Calculated properties

[LAK on r2SCAN geometries] amorphous In-Ga-Zn-O (In:Ga:Zn = 1:3:6), O atom (bonded to 1 In, 1 Ga and 2 Zn; 3.07 Å from the defect) at an O vacancy holding one H (charge -1; as H on metal; the missing O was bonded to 1 Ga and 2 Zn; nearest metals Ga at 1.8 Å, Zn at 1.9 Å, Zn at 2.5 Å, Ga at 2.9 Å and Zn at 3.4 Å) (remark: such values missed their lab check; a learned potential made the glass; it may ionize in a larger cell; metals trap two of the electrons, and in HSE06 such forms are almost never as stable as charge +1): ¹⁷O C_Q = -1.63 MHz
[HSE06 on r2SCAN geometries] amorphous In-Zn oxide (In:Zn = 1:3), O atom (neighbours Zn at 1.94 Å (which has 4 O), Zn at 1.99 Å (4 O), Zn at 2.06 Å (4 O), Zn at 2.07 Å (4 O); 3.94 Å from the defect) at an O vacancy (charge 0; the missing O was bonded to 4 Zn; nearest metals Zn at 1.2 Å, Zn at 1.5 Å, Zn at 2.6 Å, Zn at 3.0 Å and Zn at 3.0 Å) (remark: such values missed their lab check; a learned potential made the glass; it may ionize in a larger cell; includes a lasting rearrangement of the glass): ¹⁷O C_Q = 2.98 MHz, EFG asymmetry parameter η = 0.68